Calculations on a Ga dangling bond (backed by two As and one O) near the interface of Al2O3 on cation-terminated In0.5Ga0.5As(001) (0.5 Å into the In0.5Ga0.5As from interface 2, the lower cation-terminated (001) face of In0.5Ga0.5As against Al2O3, total charge 0, reaction: Ga• + HCl → Ga-Cl + H) with RPBE + transition-state theory with a kT/h prefactor (remark: one path at one site in one model; the dangling bond's spin starts on another atom; the released atom ends up bonded, not free; the products have a lower arrangement; not checked against measurements) yield a log10 of the backward rate constant in s⁻¹, including ZPE correction, at 125 °C of 2.2 and a log10 of the backward rate constant in s⁻¹, including ZPE correction, at 400 °C of 6.8.
Calculations on the gas-phase dissociative ionization e⁻ + In(tBu)2 → In(tBu)⁺ + tBu + 2 e⁻ with ωB97M-V//ωB97X-D3(BJ) (remark: not checked against measurements) yield a thermochemical threshold at 0 K of 7.14 eV.